The K$_\text{Al}$ defect in cubic ordered In$_{0.25}$Al$_{0.75}$As [P$\bar{4}$3m] (atomically ordered alloy) was studied in DD-RSH-CAM, where its distance from the K atom to its nearest neighbour, As (charge -2) equals 2.94 Å and its displacement of the K atom from the lattice site (charge -2) equals 0.78 Å.

Within HSE06, the K$_\text{i}$ defect in cubic AsB (remark: this charge state isn't settled) is found to have a distance from the K atom to its nearest neighbour, As (charge -1) of 2.44 Å.

K on Ga's site in luzonite Ga3AlAs4 [P-43m] (an ordered alloy) was studied in HSE06, where its distance from the K atom to its nearest neighbour, As (charge +1) equals 2.95 Å, its displacement of the K atom from the lattice site (charge +1) equals 1.05 Å, its distance from the K atom to its nearest neighbour, As (charge 0) equals 2.87 Å, its displacement of the K atom from the lattice site (charge 0) equals 0.85 Å, its distance from the K atom to its nearest neighbour, As (charge -1) equals 2.85 Å and its displacement of the K atom from the lattice site (charge -1) equals 0.92 Å.